Simulation summary

* ordered PuAs0.75P0.25 in Pm-3m, cubic: hybrid DFT (HSE06) (remark: doubtful: it includes the strain energy of another functional's geometry) ΔH_mix relative to PuAs (Fm-3m) and PuP (Fm-3m) -42.18 meV atom⁻¹
* Pt4NiCu4, thin film exposing the (001) face, about 7 Å thick, orientation given in the ordered crystal's axes, with lithium in place of the outermost copper: hybrid DFT (HSE06) density of states within about 0.2 eV of the Fermi energy 0.341 states/eV per atom
* Hf2Zr2S5O in Cm, monoclinic: MACE-MPA-0 (machine-learned potential) elastic-constant Debye temperature TD 324.9 K
* Sc4TiMnNi6 in P-3m1: DFT (PBEsol) density 6.263 g/cm3, mean nearest-neighbour distance 2.566 Å, lattice parameter a 4.981 Å, c-axis length 7.831 Å, average distance from Mn to its 6 nearest neighbors 2.450 Å, average distance from Ti to its 6 nearest neighbors 2.449 Å
* VCr2Mn3 in P4/mmm, tetragonal, (110) surface, 9.9 Å thick layer: r2SCAN+rVV10 density of states within about 0.2 eV of the Fermi energy 0.954 states/eV per atom
* AgCu2Al4 in I4mm, tetragonal, (100) surface, 5.5 Å thick layer: DFT (PBEsol) smallest interatomic separation 2.383 Å
* Sn3Ge3Si in Cm, N substituting for Ge (site 3 of 6), 16.7% N: optB88-vdW density of states within about 0.4 eV of the Fermi energy 0.214 states/eV per atom
* ordered PtS0.8Se1.2 in P-3m1, trigonal, neutral platinum interstitial, 60-atom host supercell: rVV10 density of states within about 0.4 eV of the Fermi energy 0.291 states/eV per atom
* MgSe in Pmmn, Ag substituting for Mg (site 2 of 2), 1 in 24: hybrid DFT (HSE06) calculated width of the largest electronic gap close to EF 2.331 eV, calculated highest occupied to lowest unoccupied eigenvalue gap 0.743 eV, total spin moment ms of the cell 1 Bohr magnetons, maximum local spin moment 0.198 Bohr magnetons [observed: undoped MgSe (zinc blende, F-43m): band gap 4.05 eV (300 K)]
* TiPdNiAu in I-4m2, tetragonal, (100) surface, 7.7 Å thick layer: r2SCAN+rVV10 surface energy per unit area 2.41 J/m²
* CoNi3Cu2 in P3m1, trigonal, (11-20) surface, 6.2 Å thick layer: DFT (PBEsol) net magnetic moment μ 0.60 μ_B/atom
* chalcopyrite CuAlSe2, tin on the copper site, 1 of 10 replaced: r2SCAN+D3(BJ)-ATM+SOC (remark: doubtful: it includes the strain energy of another functional's geometry) substitution energy E_sub 2.97 eV